We ran rev-vdW-DF2 on r²SCAN+rVV10 geometries on Li adatom on free-standing 1H-phase MoS₂ monolayer under 4% biaxial tension with a top-face and a bottom-face S vacancy placed as close as possible (remark: not checked against measurements) and found that its activation energy for penetration of the sheet from the site where it lands is 2.63 eV.

When adsorbed Al(acac)(CH₃)₂ on rhodium (211) (acac: acetylacetonate) is calculated with detailed balance with unit sticking on optB88-vdW//rev-vdW-DF2 (remark: the same calculation in rev-vdW-DF2 missed its lab check on binding energies; some starts fell apart, so it may be short-lived), the log10 of the desorption rate constant in s⁻¹ at 200 °C is -3.8, the log10 of the desorption rate constant in s⁻¹ at 300 °C is 0.2 and the log10 of the desorption rate constant in s⁻¹ at 400 °C is 3.0.

We ran HSE06 on the Zn–N complex (Zn_Ga–N_O) in InGaZnO₄ (space group P2/m) (Ga and Zn ordered in rows, charge +1, spin 1/2, on the O site with 2 Ga and 2 Zn at a mean 1.99 Å, about Cs symmetry, nucleus: Ga with 3 O at 1.84 Å and 1 N at 1.88 Å, 1.88 Å from the atom with the most spin) (remark: this charge is never the stable one) and found that its e²qQ/h for ⁶⁹Ga is 16.1 MHz, its asymmetry of the EFG tensor is 0.13, its spin density integrated over the atom's Voronoi cell is 0.001 electrons, its s-projected spin magnetization within the atom's PAW sphere is -0.004 electrons, its local p-channel spin population (PAW-sphere projection) is -0.005 electrons and its d-orbital spin population in the atom's PAW sphere is 0.005 electrons.

When silicon-rich amorphous SiN:H containing 13 at.% hydrogen (modeled as Si₅₂N₅₆H₁₆) (sampled over 5 simulation boxes of 124 atoms) is calculated with r²SCAN+rVV10 (remark: the glass is a bond-switching model), the density is 2.62 g/cm³.

We ran DLPNO-CCSD(T)/CBS//B3LYP-D4 plus ωB97M-V/SMD solvation on the aqueous oxidation of the Si-Si bond of SiH2(SiH3)-SiH3 (a cluster model of silicon) by H2O2 with H3O⁺ (3 additional explicit water molecules, 1 M preassociated etchant, single-step oxidation) (remark: this method missed its lab check) and found that its maximum Gibbs energy rise from the reactants or any minimum to a later transition state at 25 °C is 125.5 kJ mol⁻¹ and its decadic logarithm of the Eyring–Polanyi rate per bond in s⁻¹ at 25 °C with the pre-formed etchant complex at 1 mol dm⁻³ is -9.2.

We ran r²SCAN on Mn at a Σ = 19 (116)[11̄0] symmetric tilt GB in body-centred cubic Mo (0.61 nm² per solute atom) (remark: only its sign was checked against measurements) and found that its ΔW_sep per solute atom (Rice-Wang), as-cleaved solute site, negative for embrittlement is -0.39 eV and its ΔW_sep per unit area, no solute redistribution after cleavage is -0.10 J/m2.

When an O atom (bonded to 3 Ga; 2.80 Å from the defect) at an O vacancy (charge 0; the missing O was bonded to 2 Ga and 2 Zn; nearest metals Zn at 1.6 Å, Ga at 1.6 Å, Zn at 2.2 Å, Ga at 2.3 Å and Ga at 3.2 Å) in amorphous Ga-Zn oxide (Ga:Zn = 5:1) is calculated with LAK on r²SCAN geometries (remark: such values missed their lab check; a learned potential made the glass), the ¹⁷O quadrupole coupling C_Q (eQV_zz/h) is 5.78 MHz.

We ran r²SCAN+rVV10 on MoCl5 adsorbed on amorphous SiO2 with 4.1 Si-CH3 per nm² (1.45 nm² cell) (remark: one patch of a glass that a learned potential made; the slab may have a lower form) and found that its adsorption-induced change in cell dipole moment, positive with the positive end outward is -0.17 e Å, its zero-point energy (ZPE) contribution to the adsorption energy is 0.01 eV and its molar entropy of adsorption (harmonic) at 250 °C and 1 bar is -168 J/(mol K).

We ran r²SCAN+rVV10 on cerium-doped Hf₀.₅Zr₀.₅O₂ in the polar Pca2_1 phase, Ce on 12.5% of cation sites ((001) growth plane, +2% biaxial strain, disorder represented by a single quasi-random Hf₁₄Zr₁₄Ce₄O₆₄ supercell) and found that its Ce effective coordination number is 6.7, its mean interatomic distance from Ce to its bonded neighbors is 2.285 angstrom, its Hf effective coordination number is 6.6, its mean interatomic distance from Hf to its bonded neighbors is 2.147 angstrom, its Zr effective coordination number is 6.6 and its mean interatomic distance from Zr to its bonded neighbors is 2.158 angstrom.

We ran HSE06 on O on N's site next to a vacancy of Si in Si2N2O (space group Cmc21) (in its lowest form at each charge) (remark: not checked against measurements) and found that its relaxation volume in charge state 0 is -11.5 Å³.

When an O atom (bonded to N, and to Ti of the surface) of intact adsorbed NO on clean (001) face of TiSi₂ in the C54 structure (adsorbed at an areal density of 0.64/nm²) is calculated with r²SCAN ΔSCF on r²SCAN+rVV10 geometries (remark: its lab check passed, but had no case like this; the thin slab distorts; the surface is metastable, as it has a lower form; at best metastable, as a reacted form is lower), the O 1s core-level binding energy relative to EF (calibrated against one experimental peak) is 530.86 eV.

When the reaction PH3(g) → PH2* + H* (dissociative adsorption) at the two atoms of one dimer (bare Ge and bare Ge) on clean Ge-terminated Si(001)-(2×1) (2.36 nm² simulation cell) is calculated with transition-state theory on r²SCAN+rVV10 (remark: this method missed its lab check on barriers), the log10 of the rate coefficient in s⁻¹ for crossing the barrier out of the adsorbed state at 800 °C is 8.5 and the log10 of the rate coefficient in s⁻¹ for crossing the barrier out of the adsorbed state at 1000 °C is 9.1.